Simulation summary

Compound  Symmetry  System  Theory  Remark  Result
BN  F-43m  S on N's site next to a vacancy of B, charge +1, spin 1/2, about Cs symmetry, nucleus: N with 3 B at 1.53 to 1.56 Å, 2.86 Å from the atom with the most spin  r2SCAN on HSE06 geometries  may be spin-contaminated  quadrupole coupling eQVzz/h of ¹⁴N 2.28 MHz; net spin on the atom (in its Voronoi cell) -0.482 electrons
ZrN  Fm-3m, No. 225  La solute, rich limits set by the pure elements or spontaneous vacancies, ignoring other compounds  PBEsol on r2SCAN geometries  the same calculation in r2SCAN missed its lab check  equilibrium activation energy of diffusion by Zr vacancies, from its most stable site (Zr-rich) 7.27 eV; equilibrium activation energy of diffusion by Zr vacancies, from its most stable site (N-rich) 4.30 eV
Ta2N  P-31m, No. 162  vacancy-mediated migration of In, on Ta's site, paired with a vacancy of Ta  r2SCAN  this method missed its lab check  activation energy of diffusion at a fixed vacancy concentration 3.53 eV
anatase TiO2  -  substitutional Al impurity at the Ti site, net spin 2 μB at charge +1 and 1 μB at charge 0  r2SCAN  the same atoms are lower as another defect; one charge would lose its carrier to a band  mass-weighted displacement ΔQ between the charge states (+1/0) 1.86 amu^½ Å; largest displacement of an atom between the charge states (+1/0) 0.14 Å
SnF4(001)  -  reaction SnBr3* + F* + HBr(g) → SnBr4* + HF(g) at a top Sn atom (originally bonded to 6 F), 1.65 nm² cell  ωB97M-V//r2SCAN+rVV10  not checked against measurements; a state may be metastable  reaction energy of the ligand's uptake 0.00 eV
Hf0.75Zr0.25O2:Ge (Pca2₁, Ge on 6.25% of cation sites)  -  stress-free, one quasi-random Hf23Zr7Ge2O64 cell, single domain, axis 1 the long one and 3 along the polarization as counted from fluorite  HSE06  not checked against measurements  elastic constant C11 256 GPa; elastic constant C22 392 GPa; elastic constant C33 389 GPa; elastic constant C23 130 GPa; elastic constant C13 63 GPa; elastic constant C12 103 GPa
amorphous In-Ga oxide (In:Ga = 1:2)  -  Ga atom (with a share of the trapped electrons; neighbours O at 1.87, 1.89 and 1.91 Å; nearest metal In at 2.67 Å; 1.78 Å from the defect) at an O vacancy (charge 0; the missing O was bonded to 1 In and 2 Ga; nearest metals In at 1.7 Å, Ga at 1.8 Å, Ga at 2.8 Å, Ga at 3.1 Å and In at 3.3 Å)  r2SCAN  not checked against measurements; a learned potential made the glass; includes a lasting rearrangement of the glass; with the core hole its sign may differ  initial-state Ga 1s binding-energy shift (relative to its element's mean in the defect-free film) 0.10 eV; initial-state Ga 1s binding-energy shift (relative to the same atom without the defect) 0.08 eV
interstitial H atom near the interface of HfO2 with GaN(0001)  -  2.4 Å into the GaN from interface 2, the N face, (000-1), of GaN against HfO2, bonded to 1 N at charge +1, bonded to 3 Ga at charge -1  r2SCAN  one site in one model; one charge is only metastable; its depth differs with its charge; the same calculation in HSE06 missed its lab check  transition level above valence band of GaN (+1/0) 4.79 eV; transition level above valence band of GaN (+1/-1) 2.87 eV